First-principles data

With r2SCAN-D4//ωB97X-D3(BJ), we obtain for the gas-phase electron–GaH$_{2}$F collision process yielding the GaHF⁺ fragment ion, a neutral H atom and 2 free electrons (remark: not checked against measurements) a thermochemical onset at 0 K of 11.29 eV.
With B2GP-PLYP-D3(BJ)//ωB97X-D3(BJ), we obtain for the gas-phase dissociative ionization e⁻ + SnCl2(PMe3) → SnCl(PMe3)⁺ + Cl + 2 e⁻ (remark: not checked against measurements) a thermochemical onset at 0 K of 9.87 eV.
Calculations on the reaction Ni(tmeda)Cl2* + H* → Ni(tmeda)Cl* + HCl* on Si-terminated NiSi2(111) (tmeda: tetramethylethylenediamine) with rev-vdW-DF2 (remark: this method puts whole depositions too far uphill) yield a reaction energy with each species adsorbed separately of -0.39 eV.
With transition-state theory on optB88-vdW//r2SCAN+rVV10, we obtain for the reaction HfCl4 → HfCl3* + Cl* at a full inhibitor layer of C6H6 (bound by C6H6 → C6H6*; 2.5 per nm²) on clean Ru(0001) surface (1.57 nm² supercell, gas pressure 10 Pa) (remark: not checked against measurements; the inhibitors move aside, over an unknown barrier; the product can fall back, so it assumes a further step that takes 1 s; with estimated vibrations) a log10(net TOF / s⁻¹) at 150 °C, without competing reactions of -14.5, a log10(net TOF / s⁻¹) at 250 °C, without competing reactions of -14.3 and a log10(net TOF / s⁻¹) at 350 °C, without competing reactions of -14.1.
Calculations on the gas-phase dissociative electron attachment e⁻ + MeOH → CH2OH⁻ + H (parent molecule: methanol) with CCSD(T)//ωB97X-D3(BJ) (remark: not checked against measurements) yield a thermochemical onset at 0 K of 4.27 eV.
Calculations on the surface reaction CCCCC_ads → CCCC_ads + C$_{ads}$ at the Al/Sc-terminated (111) surface of Al$_{3}$Sc with rev-vdW-DF2 yield a C–C distance at the transition state (breaking bond) of 2.13 Å, a rigid-slab imaginary frequency at the first-order saddle point, given as a positive number of 307 cm-1, a q$_{ads}$(TS), net Bader charge of -4.77 e and a ΔE$_{ZPE}$‡ for the forward reaction of -0.05 eV.
With rev-vdW-DF2//r2SCAN+rVV10, we obtain for MoOCl$_{4}$ on a clean silicon (100) surface, p(2×2) reconstruction with asymmetric (buckled) dimers (coverage 0.85 per nm², reacted: split into MoOCl2 (on Si) and 2 × Cl (on Si), 2 Mo-Cl bonds opened) (remark: the same calculation in r2SCAN+rVV10 missed its lab check; other products may be lower) a reactive adsorption energy relative to the gas-phase molecule (negative = exothermic) of -4.74 eV.
Calculations on the aqueous cleavage of the Y-O bond of Y(OH)2(H2O)-OSi(OH)3 (a cluster model of a silicate of Y) by HF (3 further explicit waters, etchant at 1 mol/L, an alternative to the lowest path found, a path on which the metal first binds the new group) with LC-ωPBE-D3(BJ)/SMD//B3LYP-D4 (remark: this method missed its lab check; the metal has fewer neighbors than in many solids, so may react far more easily than its film; the metal may hold too few waters; ωB97M-V's barriers on metals are below measured ones; forms with a further bridge, which can be much lower, were left out) yield a ΔG‡ at 25 °C (maximum rise in G from the reactants or any prior minimum) of 52.0 kJ/mol.
Calculations on a Ga dangling bond (backed by two As and one O) near the interface of Al2O3 on Ga-terminated GaAs(001) (0.8 Å into the GaAs from interface 1, the upper cation-terminated (001) face of GaAs against Al2O3, total charge 0, reaction: Ga• + HF → Ga-F + H) with LC-ωPBE (remark: one path at one site in one model; the released atom ends up bonded, not free; an end point may not be fully relaxed; not checked against measurements) yield an E$_{a}$,fwd of 0.11 eV, a reverse reaction barrier of 1.30 eV and a reaction energy ΔE$_{r}$ (E$_{FS}$ − E$_{IS}$) of -1.18 eV.
Calculations on IrAl(110)/WC-type TaN(0001) CSL heterointerface (Ta-terminated TaN) with interstitial N (A = 1.14 nm² per solute, coincidence lattice of 9:16 surface meshes, azimuthal rotation 5.9°, TaN strained by -0.4% and -4.2%) with RPBE (remark: the same calculation in r2SCAN missed its lab check; an idealized interface, with no sites tried inside the TaN; the conductor would break within itself first) yield a Rice-Wang embrittlement energy per solute atom, signed negative for embrittlers and positive for cohesion enhancers, solute ending up on the IrAl fracture surface of 0.74 eV.
With ωB97M-V//r2SCAN+rVV10, we obtain for H2O adsorbed on a full inhibitor layer of aniline (bound by aniline + OH* → C6H6N* + H2O; 4.2 per nm²) on amorphous HfO$_{2}$ with 6.7×10¹⁴ OH/cm² (slab cell with a surface area of 1.19 nm²) (remark: r2SCAN+rVV10 missed its lab check on layers' densities and losses; one patch of a glass that a learned potential made) an E$_{ads}$ of the molecule (negative = bound) of -1.01 eV.
Calculations on the cell's unreacted O-H bonds (5, held in place) around the step O-H* + Si(nPr)Cl3 → O-Si(nPr)Cl2* + HCl on OH-terminated α-cristobalite SiO$_{2}$(101) with 4.9 single Si-OH groups per nm² (A$_{cell}$ = 1.6 nm²) with PBEsol Born charges (remark: not checked against measurements; the product may have lower forms; rough, from few k-points) yield a total IR int. of their str. modes (after step, out-of-plane E-field) of 35 km/mol.